Computed values

Sc substituting for Ga at an a-type threading edge dislocation (TED) in GaN (P6₃mc, no. 186) (Burgers vector 1/3⟨11-20⟩, line along [0001], glide plane (1-100), core structure: 8 ring, one defect per 10.4 Å of line) was studied in r²SCAN, where its nearest-neighbor distance of Sc at the dislocation core, charge state 0 equals 2.06 Å, its q_Löwdin(Sc) at the dislocation core, defect charge q = 0 equals 1.31 e, its distance of the lowest-energy site from the dislocation core centre, charge state 0 equals 2.2 Å and its excess Voronoi volume, in the undecorated dislocation core, of the lowest-energy site for defect charge 0 equals 10.7 %.